TlScGeI6 (P312) by DFT-r2SCAN => minimum optical phonon frequency ω_min at the Γ point (imaginary modes negative) 19.75 1/cm, average high-frequency dielectric constant 5.349, polarization-averaged long-wavelength refractive index 2.313
Sn3Si2Ge (Imm2), -1.5% biaxial strain in (001), no Poisson relaxation by DFT-PBEsol => minimum optical phonon frequency ω_min at the Γ point (imaginary modes negative) 54.16 1/cm
GaNiTi (P-62m), (10-10) in-plane biaxial strain of -1% by DFT-r2SCAN => minimum optical phonon frequency ω_min at the Γ point (imaginary modes negative) 129.3 1/cm
SrB2SiS6 (P1) by DFT-PBEsol => minimum optical phonon frequency ω_min at the Γ point (imaginary modes negative) 76.25 1/cm, average high-frequency dielectric constant 6.228, polarization-averaged long-wavelength refractive index 2.496
PbRbH2 (C2) by MACE-MPA-0 (machine-learned potential) => minimum optical phonon frequency ω_min at the Γ point (imaginary modes negative) 33.26 1/cm
Mn3FeB2 (Fmm2), (001) in-plane biaxial strain of -1% by DFT-r2SCAN => minimum optical phonon frequency ω_min at the Γ point (imaginary modes negative) 259.5 1/cm
MoRuTi2N2 (Imm2) by DFT-PBEsol => minimum optical phonon frequency ω_min at the Γ point (imaginary modes negative) 173.9 1/cm, electron-phonon coupling strength λ 0.314, mean free path of electrons at 300 K 5.505 nm
VRhZn (P4/nmm), -3% biaxial strain in the (001) plane, other dimensions held by DFT-PBEsol => minimum optical phonon frequency ω_min at the Γ point (imaginary modes negative) 100.2 1/cm
HfPd2 (I4/mmm) by DFT-HSE06 => minimum optical phonon frequency ω_min at the Γ point (imaginary modes negative) 132.4 1/cm
hexagonal close-packed Ir by PET-OMat-S (machine-learned potential) => minimum optical phonon frequency ω_min at the Γ point (imaginary modes negative) 108.5 1/cm
MoZr5Si4 (P4/m) by PET-OMAD-S (machine-learned potential) => minimum optical phonon frequency ω_min at the Γ point (imaginary modes negative) 109.8 1/cm
YRa2PO6 (Fm-3m) by DFT-PBEsol => minimum optical phonon frequency ω_min at the Γ point (imaginary modes negative) 109.2 1/cm, average high-frequency dielectric constant 4.619, polarization-averaged long-wavelength refractive index 2.149, linear birefringence (e-ray index minus o-ray index) 0.000
Pt5W (P-62m), uniaxial strain ε = +3% along [1-100] by DFT-r2SCAN => minimum optical phonon frequency ω_min at the Γ point (imaginary modes negative) 66.26 1/cm
NbCa5O6 (C2/m), +2.4% axial strain along [100] at fixed cross-section by DFT-PBEsol => minimum optical phonon frequency ω_min at the Γ point (imaginary modes negative) 164.7 1/cm
ZrTeS4 (P2/m) by rVV10 => minimum optical phonon frequency ω_min at the Γ point (imaginary modes negative) 41.37 1/cm
WZr3Si2 (Fmm2) by DFT-PBEsol => minimum optical phonon frequency ω_min at the Γ point (imaginary modes negative) 113.7 1/cm, electron-phonon coupling strength λ 0.401, mean free path of electrons at 300 K 4.610 nm
IrNbTa2 (Ama2) by DFT-PBEsol => minimum optical phonon frequency ω_min at the Γ point (imaginary modes negative) 94.35 1/cm, electron-phonon coupling strength λ 0.370, mean free path of electrons at 300 K 5.975 nm
In2AlGa2N5 (R3m) by DFT-r2SCAN => minimum optical phonon frequency ω_min at the Γ point (imaginary modes negative) 60.11 1/cm
AlGaInBAs4 (I-4) by GFN1-xTB (tight binding) => minimum optical phonon frequency ω_min at the Γ point (imaginary modes negative) -27.15 1/cm
ilmenite SnZnO3, uniaxial strain ε = +2.4% along [0001] by rigid-ion Morse (force field) => minimum optical phonon frequency ω_min at the Γ point (imaginary modes negative) 118.8 1/cm
Ti2ZrHfN4 (Pmm2) by DFT-PBEsol => minimum optical phonon frequency ω_min at the Γ point (imaginary modes negative) 151.3 1/cm, electron-phonon coupling strength λ 0.324, mean free path of electrons at 300 K 9.602 nm
Pb4Al4Sc3Y (Cm), using the YSc3Al4Ge4 cell parameters by DFT-r2SCAN => minimum optical phonon frequency ω_min at the Γ point (imaginary modes negative) 67.58 1/cm
Ni5Li (P4/mmm) by PET-OMat-S (machine-learned potential) => minimum optical phonon frequency ω_min at the Γ point (imaginary modes negative) 86.27 1/cm
TiHf3O8 (C2/m), (001) in-plane biaxial strain of -2.4% by DFT-PBEsol => minimum optical phonon frequency ω_min at the Γ point (imaginary modes negative) 69.49 1/cm, average high-frequency dielectric constant 5.462, polarization-averaged long-wavelength refractive index 2.337